According to HSE03, the (11-20) facet of trigonal AgAuPdSn (P3m1) (slab thickness = 9.2 Å) has a computed Eg of 0.00 eV.
At the PBEsol level, monoclinic LuScTa2O8 (P2) shows a computed Eg of 4.06 eV.